First-principles data

1. in-plane diffusion of Zn in the Σ = 7 (321)[-111] symmetric tilt grain boundary of Rh (fcc): r2SCAN (remark: this method missed its lab check; may depend on the cell's width) Zn interstitial(cy) migration barrier along [1-45] 1.73 eV
2. gaseous LaCl2(OSiMe3), name: dichloro(trimethylsiloxo)lanthanum: binary-encounter-Bethe (BEB) theory on Hartree-Fock orbitals with an ωB97M-V threshold (remark: not checked against measurements) maximum total electron-impact ionization cross section 24.3 Å², electron energy at the peak of the ionisation cross section 72 eV
3. clean Si(001)-(2×1) surface with Sb as the topmost atomic layer, neutral N atom on Si's site, lateral cell area of 2.36 nm²: HSE06-D3(BJ)//r2SCAN+rVV10 (remark: r2SCAN+rVV10 missed its lab check; includes a rearrangement of the surface) segregation energy to the 2nd atomic layer from the 9th (negative = energetically favored) -0.39 eV, segregation energy from layer 9 to layer 3 (between dimer rows), negative if favorable 0.17 eV, segregation energy from layer 9 to layer 3 (beneath a dimer row), negative if favorable -0.52 eV, ΔE(9→4) between dimer rows, negative when favorable 0.09 eV, energy change on moving the atom from the ninth to the fourth layer, beneath a dimer row -0.29 eV, segregation energy from the ninth to the sixth atomic layer, negative if favourable 0.00 eV
4. amorphous InGaZnO_x (In/Ga/Zn molar ratio 1/3/6), O atom (bonded to 3 Ga at 1.86 to 1.89 Å), quenched sample no. 7, free of defects: r2SCAN (remark: such values missed their lab check; a learned potential made the glass) ¹⁷O quadrupolar coupling constant C_Q 5.53 MHz, quadrupolar asymmetry parameter ηQ 0.11
5. amorphous Ta36Si24C40, melt-quenched, atoms at rest: PBEsol + Kubo-Greenwood (remark: the same calculation in r2SCAN missed its lab check on glasses; glasses richer in Si come out far too low; some light atoms bonded to each other; a learned potential made the glass) zero-temperature resistivity 222 μΩ·cm
6. gas-phase dissociative ionization e⁻ + VCl3(SMe) → VCl2(SMe) + Cl⁺ + 2 e⁻: CCSD(T)//ωB97X-D3(BJ) (remark: not checked against measurements; some of this molecule's thresholds have a large triples correction) reaction threshold energy from thermochemistry at 0 K 16.48 eV
7. hydroxylated (110) face of rutile SnO2 with 4.7 terminal OH and 4.7 bridging OH per nm², reaction O-H* + Sn(dmamp)2 → O-Sn(dmamp)* + Hdmamp (first ligand exchange; dmamp = 1-dimethylamino-2-methyl-2-propoxo), lateral cell area of 1.29 nm²: transition-state theory on r2SCAN+rVV10 (remark: this method missed its lab check on barriers; a lower path may exist; crowded by its periodic images; sensitive to the slab's thickness) log10 k (s⁻¹) for barrier crossing from the adsorbed state, 100 °C 6.2, log10 k (s⁻¹) for barrier crossing from the adsorbed state, 200 °C 7.6, log10 k (s⁻¹) for barrier crossing from the adsorbed state, 300 °C 8.6, log10 k (s⁻¹) for barrier crossing from the adsorbed state, 400 °C 9.2
8. rock salt magnesium monoxide, Ag atom occupying a Mg lattice site (AgMg), charge -1, atom: O with 5 Mg at 1.95 to 2.10 Å and 1 Ag at 2.31 Å, 2.3 Å from the defect: HSE06 ΔSCF on r2SCAN geometries (remark: such values missed their lab check) EB(O 1s) − EB(O 1s, perfect crystal) -0.93 eV
9. ZnInGaO4 (IGZO) (#160), Fe atom occupying an In lattice site (FeIn), orientationally averaged, ordered configuration, 1×10²⁰ cm⁻³ defects in the +1 charge state with 4 unpaired electrons each, without scattering by free carriers: HSE06 (partly with r2SCAN force constants) + T-matrix and Boltzmann transport (remark: the same calculation in r2SCAN missed its lab check on dopants that give free carriers; the defect's scattering is probably a little low; leaves out scattering by the defect's spin or reorientation; the change in the bonds probably reaches beyond the atoms calculated; the real, disordered material conducts heat much less well; probably a little high, from the phonon mesh) lattice thermal conductivity reduction at 300 K 15 %, extra thermal resistivity at T = 300 K 7.0 m K/kW
10. rock salt lead sulphide, B atom occupying a S lattice site (BS): DD-RSH-CAM (remark: a charge may not be stable; a further charge may be stable; this method missed its lab check) highest stable defect charge state 3 e, lowest stable defect charge state -3 e
11. m-zirconium oxide, defect pair of a Ge atom occupying a Zr lattice site and a Nb atom occupying a Zr lattice site (GeZr–NbZr), most stable configuration of each charge state: DD-r2SCAN (remark: not checked against measurements) relaxation volume for q = +1, EF at the VBM -8.3 Å3, relaxation volume of the defect with charge +1, electron chemical potential at the CBM -8.0 Å3, slope of defect formation energy vs. (001) biaxial tensile strain, charge state +1, Fermi level at VBM 333 meV/%, slope of defect formation energy vs. tensile strain, uniaxial stress along [100], charge +1, Fermi level at the valence band edge 100 meV/%
12. the reaction SiCl4* → SiCl3* + Cl* on Si-terminated tetragonal WSi2(112) precovered with 8.0 Cl per nm², 1.24 nm² cell: rev-vdW-DF2 (remark: this method missed its lab check on clean surfaces' barriers; the layer has a lower arrangement that the search missed; the barrier may be too high, as the path starts above the reactants' lowest state; the surface itself rearranges; the layer rearranges into a higher form than its reference, and a lower one may exist; may include a further rebuilding of the surface) transition-state energy referenced to the vapour-phase reactant 2.57 eV